Formula & Space group & System & Theory & Formation energy [eV/atom] \\
\hline
TiH & Fm-3m & - & PBE & -0.32 \\
Ti$_4$B$_6$N & R$\bar{3}$m, no. 166 & without spin polarization & PBE & -1.15 \\
AuScGe & F$\bar{4}$3m, no. 216 & - & r2SCAN & -0.78 \\
SnLa$_2$Se$_3$ & P$\bar{4}$m2, no. 115 & - & HSE06 & -1.79 \\
Ga$_2$PtBr$_8$ & C2/m, no. 12 & - & r2SCAN+rVV10 & -0.73 \\
HfTa2B7 & Pmmm & no spin & r2SCAN & -0.62 \\
half-Heusler BiCoZr & - & - & r2SCAN+rVV10 & -0.44 \\
IrHS$_2$ & Pnnm, no. 58 & - & r2SCAN & -0.37 \\
CrAsS & P2$_1$3, no. 198 & - & r2SCAN & -0.60 \\
Fe$_3$KO$_5$ & R32, no. 155 & - & r2SCAN & -1.72 \\
Na$_2$Cs$_2$SiSe$_4$ & Ibam, no. 72 & - & r2SCAN+rVV10 & -1.23 \\
Ni$_4$TeO$_8$ & P$\bar{1}$, no. 2 & - & r2SCAN+U & -1.07 \\
elpasolite K2LiGaF6 & Fm-3m & - & PBE & -2.84 \\
Bi$_2$NiMn$_2$ & P$\bar{4}$m2, no. 115 & - & r2SCAN & -0.04 \\
Nb$_2$SnO$_6$ & C2/c, no. 15 & - & r2SCAN & -2.59 \\
CHN$_2$Cl$_2$ & P$\bar{1}$, no. 2 & - & r2SCAN+D4 & 0.19 \\